formula	system	functional	remark	result
gaseous isopropoxodimethylaluminium (AlMe2(OiPr))	C atom (bonded to 3 H and Al; one of 2 alike), free molecule	r2SCAN+rVV10	-	bond length C-H 1.09 Å; bond length C-Al 1.94 Å
Si0.5Ge0.5(100)-(2×1), with one H on each dimer atom, then modified (H replaced by F: 6.5 per nm²)	recoil ejection of SiF3 from the surface, SiF$_{3}$ with 1 Si-Ge bond to the surface given a translational kick straight out along the normal, its Si starting 0.98 Å under the highest atom, in a 1.22 nm² cell at 0 K	r2SCAN+rVV10 on r2SCAN geometries	not checked against measurements	frozen-atom removal energy (to take neutral SiF3 far away with every atom frozen) 3.00 eV
Al(Me-amd)I2 on NiAl(110), mixed Al/Ni termination	Me-amd: N,N'-dimethylacetamidinate	optB88-vdW//rev-vdW-DF2	the same calculation in rev-vdW-DF2 missed its lab check on binding energies; some starts fell apart, so it may be short-lived	harmonic free energy of adsorption at 10 Pa (200 °C) -0.15 eV; harmonic free energy of adsorption at 10 Pa (300 °C) 0.19 eV; harmonic free energy of adsorption at 10 Pa (400 °C) 0.53 eV
gas-phase ion-pair formation e⁻ + BMe(OH)2 → BMe(OH)⁺ + OH⁻ + e⁻	-	CCSD(T)//ωB97X-D3(BJ)	not checked against measurements	thermochemical threshold energy at 0 K 10.75 eV